Calculated properties

When the (0001) surface of SnGe (R-3m) (14.1 Å film, hydrogen-capped) is calculated with PBEsol, the work function Φ is 4.45 eV.
We ran HSE06@PBE on an atomically thin sheet of Hg3B2O6 (R-3c, no. 167) (1L) and found that its EA is 2.71 eV.
When W substituting for Mo in 2H-MoS2 (P63/mmc) (1 in 8) is calculated with PET-OMat-S+D3(BJ) (machine-learned potential), the substitutional energy is 0.18 eV.
We ran r2SCAN+D4 on the neutral antimony vacancy in Au5Sb (R32, no. 155) (periodic cell with 24 atoms) and found that its N(E) within ~0.4 eV of EF is 0.307 states/eV per atom.
We ran PBE+D3 on N substituting for S (site 7 of 7) in Sn4S7Se (Pm) (1 in 14) (remark: doubtful) and found that its net spin magnetization integrated over the cell is 1 μB.
When a (100)-oriented Ga5P2As3 surface (Imm2, no. 44) (t_film = 3.9 Å) is calculated with PBEsol+D3 (remark: doubtful: it includes the strain energy of another functional's geometry), the specific surface energy is 0.78 J/m^2.
When N substituting for O in CuBiOTe (P4/nmm) (25% N) is calculated with PW91, the N(E) within ~0.4 eV of EF is 0.226 states/eV per atom.
When the (110) surface of PtAgCu2 (Pmm2) (4.4 Å film) is calculated with r²SCAN (remark: doubtful), the N(E) within ~0.2 eV of EF is 0.464 states/eV per atom.
We ran PBEsol on a (110)-oriented HfPdBi surface (I4mm, no. 107) (t_film = 9.6 Å) and found that its N(E) within ~0.2 eV of EF is 0.682 states/eV per atom.
When neutral interstitial aluminum in GaAlN2 (Cm, no. 8) (36-atom cell, chemical potentials of the pure elements) is calculated with PBEsol, the ΔEf is 7.27 eV.
When the (100) surface plane of SiO2 (silica) (Pna2_1, no. 33) (t_film = 10.2 Å) is calculated with PBEsol, the specific surface energy is 2.04 J/m^2. Experimentally, SiO2 (phase not stated) has a mean surface energy of 0.3 J/m².
When SnGeTeSe (Cm, no. 8) is calculated with PBEsol, the volume per atom is 26.2 A^3/atom.